| formula | case | theory | remark | C-H distance in the transition state (breaking bond) [Å] | magnitude of the transition state's imaginary frequency (rigid slab) [cm-1] | net Bader charge on the adsorbate in the transition state [e] | zero-point correction to the forward barrier [eV] |
|---|---|---|---|---|---|---|---|
| elementary step Ni(CH2CHCH2)* + * → Ni(CH2CHCH)* + H* on Ni2Al3(10-11) with Al termination | - | rev-vdW-DF2 | - | 1.66 | 1075 | -2.87 | -0.20 |
| decomposition of chemisorbed or physisorbed CH3CCH to surface-bound CH2CCH and H on Co/Si-terminated CoSi2(110) | - | rev-vdW-DF2 | - | 1.73 | 788 | -1.55 | -0.17 |
| reaction Ru(dmbd)(CO)3* → Ru(CH3C(CH)C(CH2)CH3)(CO)3* + H* on Ru(10-15) precovered with 1.2 dmbd per nm² | 1.69 nm² cell, dmbd: 2,3-dimethylbutadiene | rev-vdW-DF2 | - | 1.64 | 850 | -1.87 | -0.10 |
| the reaction Ir(EtCp)(cod)* → Ir(cyclo[C(CHCH3)CHCHCHCH])(cod)* + H* on Ir(211) precovered with 1.1 (EtCp) per nm² | 1.82 nm² cell, cod: 1,5-cyclooctadiene | rev-vdW-DF2 | the layer rearranges into a higher form than its reference, and a lower one may exist; the search may have missed a lower arrangement of the layer | 1.47 | 636 | -0.28 | -0.13 |